Calculated properties

[HSE06 hybrid DFT] wurtzite AlN (P63mc), C on N's site next to Zr on Al's site, charge +1, spin 1/2, about C3v symmetry, nucleus: N with 4 Al at 1.89 to 1.90 Å, 2.94 Å from the atom with the most spin, mean of 3 alike (remark: the sign means little, as η is near 1): ¹⁴N NQCC = 0.18 MHz, asymmetry parameter of the electric-field-gradient (EFG) tensor = 0.93